First-principles data

We ran HSE06 ΔSCF on r2SCAN geometries on the nearest metal to an H on metal at an O vacancy holding one H (charge +1) in amorphous phase of InGaZnO4 (3 K/ps quench) (remark: not checked against measurements; a learned potential made the glass; without the cell's charged background, about 0.2 eV higher per unit of positive charge; some sites include a lasting rearrangement of the glass) and found that its core-level In 3d binding-energy shift (relative to its element's mean in the defect-free film, mean over 5 sites where that is In) is 0.20 eV, its core-level In 3d binding-energy shift (relative to its element's mean in the defect-free film, lowest of 5 sites where that is In) is -0.30 eV, its core-level In 3d binding-energy shift (relative to its element's mean in the defect-free film, highest of 5 sites where that is In) is 0.74 eV, its core-level Zn 2p binding-energy shift (relative to its element's mean in the defect-free film, mean over 7 sites where that is Zn) is 0.25 eV, its core-level Zn 2p binding-energy shift (relative to its element's mean in the defect-free film, lowest of 7 sites where that is Zn) is -0.12 eV and its core-level Zn 2p binding-energy shift (relative to its element's mean in the defect-free film, highest of 7 sites where that is Zn) is 0.73 eV.

We ran r2SCAN on r2SCAN+rVV10 geometries on a surface Hf atom (bonded to 6 O, and to N of the adsorbate; 1.4 Å below the adsorbate-free surface's top heavy atom) beside intact adsorbed Hf(NMe2)4 on OH-terminated amorphous HfO2 (6.7 OH nm⁻²) (coverage 0.84 per nm²) (remark: one small patch, and a learned potential made the glass; at best metastable, as a reacted form is lower; a bond of the surface opens) and found that its Bader charge of Hf (ground state) is 2.65 e and its Bader charge of Hf (with the core hole, counting its charge) is 2.77 e.

We ran transition-state theory on ωB97M-V//r2SCAN+rVV10 on the etch step (*Ge)2(*SiH)GeH + H2O(g) + H2O(g) → (*Ge)2(*SiH)Ge(OH) + H2(g) + H2O(g) (H2O replacing H, with a second H2O as the proton's relay) on Si0.5Ge0.5(100)-(2×1), with one H on each dimer atom (1.22 nm² cell) (remark: r2SCAN+rVV10 missed its lab check on barriers; one random arrangement of the alloy) and found that its log10 of the rate constant of crossing the barrier in s⁻¹ (from the adsorbed state, 25 °C) is -23.5, its log10 of the rate constant of crossing the barrier in s⁻¹ (from the adsorbed state, 250 °C) is -9.0 and its log10 of the rate constant of crossing the barrier in s⁻¹ (from the adsorbed state, 600 °C) is -1.4.

We ran transition-state theory on r2SCAN+rVV10 on H2 adsorbed on a full inhibitor layer of HCOOH (bound by HCOOH + OH* → CHO2* + H2O; 4.5 per nm²) on amorphous Al2O3 surface with an OH density of 7.2 nm⁻² (1.11 nm² cell) (remark: this method missed its lab check on layers' densities and losses; one patch of a glass that a learned potential made; the slab has a lower form) and found that its log10 of the rate constant of molecular desorption in s⁻¹ (350 °C) is 13.0 and its log10 of the rate constant of molecular desorption in s⁻¹ (450 °C) is 13.0.

When hydrogen interstitial close to the amorphous Al2O3/amorphous InGa3Zn2O8 interface (3.0 Å into the amorphous InGa3Zn2O8 from interface 2, bonded to 1 O at charge +1, bonded to 1 Ga + 1 In at charge -1) is calculated with HSE06 (remark: one site in one model; this method missed its lab check), the isotropic O-17 hyperfine coupling of the atom with the most spin (charge state 0) is -36.4 MHz.

We ran transition-state theory with Eckart tunneling on PW6B95-D3(BJ)//ωB97X-D3(BJ) on the gas-phase oxygen transfer Ir(acac) + N2O → IrO(acac) + N2 (acac: acetylacetonate) (remark: the same calculation in ωB97M-V missed its lab check on rates; in ωB97M-V at 300 °C it's limited by collisions, so only an upper bound; needs a change of spin, so may be far slower; overstated, as the saddle lies below the reactants; strong spin-orbit coupling is left out) and found that its log10 of the rate constant in cm³ molecule⁻¹ s⁻¹ (100 °C, singlet path, high-pressure limit) is -9.4, its log10 of the rate constant in cm³ molecule⁻¹ s⁻¹ (200 °C, singlet path, high-pressure limit) is -9.4, its log10 of the rate constant in cm³ molecule⁻¹ s⁻¹ (300 °C, singlet path, high-pressure limit) is -9.4 and its log10 of the rate constant in cm³ molecule⁻¹ s⁻¹ (400 °C, singlet path, high-pressure limit) is -9.6.

When SiH2Cl2 on the bare tantalum (110) surface (coverage 0.81 per nm², reacted: split into SiH (on Ta), H (on Ta) and 2 × Cl (on Ta), 1 Si-H and 2 Si-Cl bonds opened) is calculated with r2SCAN+rVV10, the net Bader charge on the adsorbate's original atoms is -2.78 e and the work function change on adsorption is -0.23 eV.

When the reaction Si-C + H2 → Si-H + H-C of one molecule with one Si-C bond in CH2-bridged OSG (SiCOH) with CH2 at 25% of the bridging sites (modeled as Si32C16O48H32) (at one 1.87 Å bond picked for a low product, with the attacked Si bonded to 2 O and 2 C, and the leaving C to 2 H and 2 Si at angles of 107°, 111° and 116° to the bond) is calculated with r2SCAN+rVV10 (remark: this method missed its lab check on reaction energies; the glass is a bond-switching model), the reaction energy (from the free gas and the empty glass, negative if favourable) is -0.14 eV.